Computed values

Fe3Mn in P-6m2, (11-20)-oriented surface, 3.7 Å film / DFT-PBEsol (remark: doubtful) / average nearest-neighbor distance ⟨d_NN⟩ 2.230 Å / film thickness t from the outermost nuclear positions 2.252 Å / shortest nearest-neighbor distance 2.146 Å
V2Ta3C5 in Immm, (001)-oriented surface, 15.3 Å film / DFT-PBEsol / average nearest-neighbor distance ⟨d_NN⟩ 2.126 Å / film thickness t from the outermost nuclear positions 13.70 Å / shortest nearest-neighbor distance 2.053 Å
WC-type NbN, (11-20)-oriented surface, 7.4 Å film / DFT-PBE / average nearest-neighbor distance ⟨d_NN⟩ 2.144 Å / film thickness t from the outermost nuclear positions 5.719 Å / shortest nearest-neighbor distance 2.053 Å
ZnSO4 in I-4, (100)-oriented surface, 5.0 Å film / DFT-PBE / average nearest-neighbor distance ⟨d_NN⟩ 1.557 Å / film thickness t from the outermost nuclear positions 4.311 Å / shortest nearest-neighbor distance 1.438 Å
MgO, (001)-oriented surface, 17.0 Å film / DFT-PBE / average nearest-neighbor distance ⟨d_NN⟩ 2.122 Å / film thickness t from the outermost nuclear positions 14.95 Å / shortest nearest-neighbor distance 2.108 Å
NbMo2 in Fmmm, (100) surface, 7.9 Å film / DFT-PBEsol / average nearest-neighbor distance ⟨d_NN⟩ 2.555 Å / film thickness t from the outermost nuclear positions 6.249 Å / shortest nearest-neighbor distance 2.424 Å
WSSe in Cm, 2D slab, 2 layers / PBE+D3(BJ) / average nearest-neighbor distance ⟨d_NN⟩ 2.449 Å / vertical height h between the lowest and highest atoms 9.720 Å / average interlayer distance d 6.277 Å
Cu3Pt in Pm-3m, (111)-oriented surface, 6.5 Å film / DFT-PBE / average nearest-neighbor distance ⟨d_NN⟩ 2.598 Å / film thickness t from the outermost nuclear positions 4.277 Å / shortest nearest-neighbor distance 2.589 Å
ScB2, (11-20) surface slab, about 8 Å thick, with Mg for the outermost Sc / DFT-PBEsol / average nearest-neighbor distance ⟨d_NN⟩ 1.941 Å / vertical height h between the lowest and highest atoms 6.300 Å / shortest interatomic distance between a substituted site and the remainder of the film 2.516 Å
1T-CrTe2 in P-3m1, sheet, 2 layers / rev-vdW-DF2 / average nearest-neighbor distance ⟨d_NN⟩ 2.684 Å / vertical height h between the lowest and highest atoms 9.296 Å / average interlayer distance d 6.115 Å
ZnCdTe2 in P3m1, (11-20)-oriented surface, 6.7 Å film / DFT-PBE / average nearest-neighbor distance ⟨d_NN⟩ 2.680 Å / film thickness t from the outermost nuclear positions 5.028 Å / shortest nearest-neighbor distance 2.607 Å
VSi3C4 in P3m1, (11-20) surface, 7.8 Å film / DFT-PBE / average nearest-neighbor distance ⟨d_NN⟩ 1.847 Å / film thickness t from the outermost nuclear positions 6.290 Å / shortest nearest-neighbor distance 1.771 Å